DFT results

| Formula | Symmetry | System | Functional | Result |
|---|---|---|---|---|
| magnesium dihydroxide | Fdd2 | compare: structure | PBEsol against the same structure | energy in PBEsol above the lower structure in its try's report 28 meV per atom |
| NpAsSe | P21/m | - | DFT (r2SCAN) | energy of formation -1.51 eV per atom |